Computed values

[ωB97M-V/SMD//B3LYP-D4] F⁻-containing aqueous H2O2 oxidation of the Si-C bond of Si(OH)F2-CH3 (cluster model of a low-k dielectric organosilicate), 3 further explicit waters, etchant at 1 mol/L, its parts already together, multistep oxidation (remark: this method missed its lab check): Gibbs free energy of the reactant complex relative to the separated reactants at 25 °C = 9.9 kJ mol⁻¹, G(TS1) − G(separated reactants) for Si–O bond formation with H transfer at 25 °C = 36.8 kJ mol⁻¹, relative Gibbs energy of the intermediate adduct (25 °C, separated reactants taken as zero) = 30.5 kJ mol⁻¹, relative free energy of the product complex (PC) at 25 °C, with the sum of the isolated reactants set to zero = -336.4 kJ mol⁻¹
[ωB97M-V/SMD//B3LYP-D4] first transition state in the aqueous cleavage of the Hf-N bond of Hf(OH)3-NHHf(OH)3 (a cluster model of the oxidised surface of a nitride of Hf) by HF with H3O⁺, 3 further explicit waters, etchant at 1 mol/L, its parts already together, a path on which the metal first binds the new group; at this point: Hf-F forms: Wiberg bond order (WBO) of the hafnium–nitrogen bond to the leaving group = 0.55